LDA predicts that In2Al4As3P3 [P3m1] has a m_h* (harmonic average over directions) of 0.229 m₀. r2SCAN+D3(BJ) gives C22H8NiO6S12 [P21/c] (at 3 GPa) a m_h* (harmonic average over directions) of 1.353 m₀. r²SCAN predicts that F6KRb2Y [Fm-3m] (remark: doubtful) has a m_h* (harmonic average over directions) of 5.976 m₀. GGA-PBEsol gives ordered AlP0.25As0.75 [Amm2] a m_h* (harmonic average over directions) of 0.255 m₀. r²SCAN gives ordered K0.4Na0.6Br [C2/m] (remark: doubtful) a m_h* (harmonic average over directions) of 1.382 m₀. HSE06 gives higher manganese silicide Mn4Si7 (+0.8% [001] uniaxial strain) (remark: doubtful) a m_h* (harmonic average over directions) of 1.822 m₀. rev-vdW-DF2 gives fluorine [I4/m] (at 2 GPa) a m_h* (harmonic average over directions) of 4.450 m₀. LDA predicts that okayamalite (B2Ca2O7Si) (-1% [100] uniaxial strain) (remark: doubtful) has a m_h* (harmonic average over directions) of 3.372 m₀.